First-principles data

| compound | space group | system | theory | remark | result |
|---|---|---|---|---|---|
| CaMgSeS | Amm2 | -2.4% uniaxial strain along [010] | MACE-MPA-0 (machine-learned potential) | - | lowest optical phonon at the zone centre (negative if imaginary) -136.9 cm⁻¹ |
| Ag2HgBr2I2 | P1 | (010)-plane biaxial strain: +1.5% | GGA-PBEsol | without LO-TO splitting | highest zone-center phonon 146 cm-1 |
| NbIrTiAl | F-43m | keeping the NbIrCuAl lattice | LDA | - | magnetic moment 0.20 μB/atom |
| MnPtF6 | R-3 | uniaxial [11-20] strain of +1% | PET-OMat-S (machine-learned potential) | - | highest zone-centre vibration of the computed cell 606.4 cm⁻¹; energy relative to the unstrained cell 0.106 meV/atom; uniaxial stress, positive in tension 0.243 GPa |
| Ga2Al5As5Bi2 | R3m | - | optB88-vdW | - | computed band gap 0.00 eV |
| Ti2SSeTe2 | P3m1 | - | rVV10 | without LO-TO splitting | highest zone-center phonon 320 cm-1 |
| BaCdTe2 | I-4m2 | - | r²SCAN | - | formation energy -1.25 eV/atom |
| Ti2PtAl5 | Cmmm | - | optB88-vdW | - | computed band gap 0.00 eV |
| LuAlCl6 | C2 | - | rVV10 | - | electron effective mass 0.80 m_e |
| CsKTl2Pb2 | P4mm | - | HSE | - | formation energy -0.16 eV/atom |
| AlB2N3 | I-4m2 | +1.5% biaxial strain in the (110) plane | LAK | - | energy relative to the unstrained cell 5.729 meV/atom; mean in-plane stress, positive in tension 8.868 GPa |
| MgZnSi2P4 | I-4 | - | GGA-PBEsol | doubtful | mean electronic relative permittivity 9.909; long-wavelength refractive index (mean over directions) 3.148 |
| Rh2CoAl3 | P-3m1 | - | r²SCAN | - | density of states within about 0.2 eV of the Fermi level 0.314 states/eV per atom; Drude plasma energy (mean over directions) 4.474 eV; Drude plasma energy (in the basal plane) 4.472 eV; Drude plasma energy (along c) 4.479 eV; resistivity times mean free path, ρλ (mean over directions) 18.22 10⁻¹⁶ Ω m²; resistivity times mean free path, ρλ (in the basal plane) 18.24 10⁻¹⁶ Ω m² |
| LuBr2Cl | P1 | - | rVV10 | - | formation energy -2.21 eV/atom |
| Mg2CdTeO6 | R3 | - | SevenNet-l3i5+D3(BJ) (machine-learned potential) | - | formation energy -1.86 eV/atom |
| CoIrAg | I4mm | keeping the CoNiAg lattice | TPSS | - | magnetic moment 0.55 μB/atom |
| IrB | P-6m2 | - | LDA | without LO-TO splitting | highest zone-center phonon 574 cm-1 |
| Cs2NaTa3O9 | P-3m1 | - | r²SCAN | doubtful | hole mass (harmonic mean over directions) 1.518 m_e |
| Cr2PdNi3P3 | Amm2 | - | HSEsol | - | magnetic moment 0.60 μB/atom |
| KCu4S3 | P4/mmm | - | LDA | - | volume 16.0 Å³/atom |
| B4P2AsSb | Amm2 | P = 5 GPa | r²SCAN | - | computed smallest direct gap 0.892 eV |
| BaSrPtSi | R3m | - | r²SCAN | - | resistivity at 300 K 75.3 μΩ cm |
| Li2ZnGeTe4 | I-42m | - | r²SCAN | - | volume 29.5 Å³/atom |
| Mg2ZnCdS4 | I-4 | - | GGA-PBEsol | - | formation energy -1.07 eV/atom |